With transition-state theory on ωB97M-V//r2SCAN+rVV10, we obtain for the reaction [C7H17NO2Si]H* + MoO2Cl2 → [C7H17NO2Si]MoO2Cl* + HCl at a full inhibitor layer of (3-aminopropyl)triethoxysilane (bound by APTES + H* → SiC7H18NO2* + C2H6O; 1.4 per nm²), less one molecule per cell, on a-SiO2 (4.1 OH/nm²) (1.45 nm² cell, gas at 10 Pa) (remark: not checked against measurements; one patch of a glass that a learned potential made; the slab has a lower form; with estimated vibrations) a log10 of net reaction events per site per second at 250 °C, disregarding competing reactions of -1.7, a log10 of net reaction events per site per second at 400 °C, disregarding competing reactions of -1.3 and a log10 of net reaction events per site per second at 550 °C, disregarding competing reactions of -1.1.
Calculations on the reaction Hf(OtBu)4 → Hf(OtBu)3* + OtBu* (Hf(OtBu)4 = tetrakis(tert-butoxo)hafnium) on bare C54-TiSi2(001) (1.57 nm² cell, gas at 10 Pa) with transition-state theory on rev-vdW-DF2//r2SCAN+rVV10 (remark: this method missed its lab check on sticking probabilities; the product can fall back, so it assumes a further step that takes 1 s; the saddle may be that of another motion; the slab has a lower form) yield a log10 of net reaction events per site per second at 150 °C, disregarding competing reactions of 2.1, a log10 of net reaction events per site per second at 250 °C, disregarding competing reactions of 2.1, a log10 of net reaction events per site per second at 350 °C, disregarding competing reactions of 2.1 and a log10 of net reaction events per site per second at 450 °C, disregarding competing reactions of 2.1.
With transition-state theory on rev-vdW-DF2//r2SCAN+rVV10, we obtain for the reaction Ge-H* + HfCl4 → Ge-Cl* + HfHCl3 on Si0.5Ge0.5(100)-(2×1), with one H on each dimer atom (1.22 nm² cell, gas at 10 Pa) (remark: this method missed its lab check on sticking probabilities; one random arrangement of the alloy; with estimated vibrations) a log10 of net reaction events per site per second at 150 °C, disregarding competing reactions of -9.5, a log10 of net reaction events per site per second at 250 °C, disregarding competing reactions of -7.2, a log10 of net reaction events per site per second at 350 °C, disregarding competing reactions of -5.9 and a log10 of net reaction events per site per second at 450 °C, disregarding competing reactions of -5.1.
Calculations on the reaction O-H* + Ru(EtCp)2 → O-Ru(EtCp)* + EtCpH (Ru(EtCp)2 = bis(ethylcyclopentadienyl)ruthenium) at a full inhibitor layer of butanethiol (bound by BuSH + OH* → C4H9S* + H2O; 3.0 per nm²) on hydroxylated m-ZrO2(-111), bridging OH coverage 4.5 nm⁻² (1.33 nm² cell, gas at 10 Pa) with transition-state theory on ωB97M-V//r2SCAN+rVV10 (remark: not checked against measurements; from a constrained structure, not a true saddle; other bonds change too; with estimated vibrations) yield a log10 of net reaction events per site per second at 150 °C, disregarding competing reactions of -36.9, a log10 of net reaction events per site per second at 250 °C, disregarding competing reactions of -30.2 and a log10 of net reaction events per site per second at 350 °C, disregarding competing reactions of -25.7.
With transition-state theory on ωB97M-V//r2SCAN+rVV10, we obtain for the reaction N-H* + Ru(chd)(CO)3 → N-Ru(CO)3(chd·H)* (with further changes of bonds; Ru(chd)(CO)3 = tricarbonyl(1,3-cyclohexadiene)ruthenium) on AlN(0001), with NH2 on three in four of the top Al atoms and NH3 on the rest (1.00 nm² cell, gas at 10 Pa) (remark: r2SCAN+rVV10 missed its lab check on sticking probabilities; includes a surface proton's move; other bonds change too; the polar slab has an unscreened field; the product can fall back, so it assumes a further step that takes 1 s; with estimated vibrations) a log10 of net reaction events per site per second at 150 °C, disregarding competing reactions of -30.5, a log10 of net reaction events per site per second at 250 °C, disregarding competing reactions of -27.3, a log10 of net reaction events per site per second at 350 °C, disregarding competing reactions of -25.0 and a log10 of net reaction events per site per second at 450 °C, disregarding competing reactions of -23.4.
Calculations on the reaction O-H* + Hf(NO3)4 → O-Hf(NO3)3* + HNO3 on β-Si3N4(0001) with 6.0 OH and 6.0 NH per nm² (1.50 nm² cell, gas at 10 Pa) with transition-state theory on r2SCAN+rVV10 (remark: this method missed its lab check on sticking probabilities; includes a surface proton's move; the slab has a lower form) yield a log10 of net reaction events per site per second at 150 °C, disregarding competing reactions of -2.4, a log10 of net reaction events per site per second at 250 °C, disregarding competing reactions of 1.6, a log10 of net reaction events per site per second at 350 °C, disregarding competing reactions of 2.8 and a log10 of net reaction events per site per second at 450 °C, disregarding competing reactions of 2.1.
Calculations on the reaction O-[C4H12NSi]* + HfCp(OMe)3 → O-Hf(C5H5)(OMe)2* + [C4H12NSi]OMe (HfCp(OMe)3 = (cyclopentadienyl)trimethoxohafnium) at a full inhibitor layer of bis(dimethylamino)dimethylsilane (bound by SiMe2(NMe2)2 + H* → SiC4H12N* + C2H7N; 1.7 per nm²), less one molecule per cell, on a-HfO2 (6.7 OH/nm²) (1.19 nm² cell, gas at 10 Pa) with transition-state theory on rev-vdW-DF2//r2SCAN+rVV10 (remark: not checked against measurements; one patch of a glass that a learned potential made; with estimated vibrations) yield a log10 of net reaction events per site per second at 150 °C, disregarding competing reactions of -10.9, a log10 of net reaction events per site per second at 250 °C, disregarding competing reactions of -10.2 and a log10 of net reaction events per site per second at 350 °C, disregarding competing reactions of -9.7.
With transition-state theory on r2SCAN+rVV10, we obtain for the reaction [C2H5O]* + MoO2Cl2 → Cl* + [C2H5O]MoO2Cl* at a full inhibitor layer of ethanol (bound by EtOH → C2H5O* + ½ H2; 5.4 per nm²), less one molecule per cell, on bare Co(0001) (1.47 nm² cell, gas at 10 Pa) (remark: not checked against measurements; a lower path may exist; from a constrained structure, not a true saddle; the reference layer relaxed to a lower form; the top may be a constrained point on the way into the layer; with estimated vibrations) a log10 of net reaction events per site per second at 250 °C, disregarding competing reactions of -4.8, a log10 of net reaction events per site per second at 400 °C, disregarding competing reactions of -0.7 and a log10 of net reaction events per site per second at 550 °C, disregarding competing reactions of 1.7.